DFT results

[DFT-r2SCAN] WCu2S4, sheet, under an in-plane biaxial strain of +4% (remark: doubtful): elastic strain energy = 23.20 meV atom⁻¹
[DFT-r2SCAN] CdZnGeSiO6 (R3) (remark: doubtful): hole conductivity effective mass (directional harmonic mean) = 2.325 m_0
[rev-vdW-DF2] Ge2SeTe, sheet, +2% uniaxial strain in its plane, at right angles to a shortest lattice vector, other dimensions held: calculated band gap Eg = 0.62 eV
[SevenNet-l3i5 (machine-learned potential)] ScBN2 (C2/m): V/N = 9.6 Å3/atom
[PBE+U] TiV2NbO8 (Pm): magnetic moment = 0.24 μB/atom
[DFT-PBEsol] Cs2SnI6 (Fm-3m), -3% biaxial strain in the (001) plane, other dimensions held: calculated band gap Eg = 0.00 eV
[DFT-PBEsol] MoW3O12 (I4mm), +1% equibiaxial strain in (001), other strain components zero: mean in-plane stress σ∥ (positive = tensile) = 5.171 GPa
[DFT-PBE] Ge3Si (P-6m2): lattice parameter a = 4.002 Å, cell parameter along the c axis = 13.18 Å, ρ = 4.467 g/cm³, average distance from each atom to its closest neighbor = 2.439 Å
[EAM (force field)] PtCo2Fe3 (P-3m1) (remark: without LO-TO splitting): maximum zone-center phonon frequency (no LO-TO splitting) = 294 cm-1
[MACE-MPA-0 (machine-learned potential)] HfWCN (P3m1): V/N = 11.2 Å3/atom
[PET-OMat-S (machine-learned potential)] PdAu4Ag (P-6m2): stiffness matrix element C44 = 4.92 GPa
[DFT-PBEsol] MoTaHfC3 (P-3m1), at 20 GPa: D(E) averaged from about 0.4 eV below to about 0.4 eV above EF = 0.326 states/eV per atom
[revPBE] Ni3Pt (Pm-3m), on the lattice of Ni3Fe: magnetic moment = 0.62 μB/atom [measured: unstrained Ni3Pt (Cu3Au type (L1_2), ordered, Pm-3m): saturation moment per atom 0.38 μB (annealed, ordered; extrapolated to 0 K)]
[WC] CdMgO2 (P3m1): calculated direct band gap = 0.776 eV
[PBE+rVV10L] WMoSe2Te2 (P-6m2) (remark: doubtful: it includes the strain energy of another functional's geometry): formation enthalpy = -0.36 eV per atom
[DFT-PBE] Ru3TaTi2Ge3 (Amm2): D(E) averaged from about 0.2 eV below to about 0.2 eV above EF = 0.607 states/eV per atom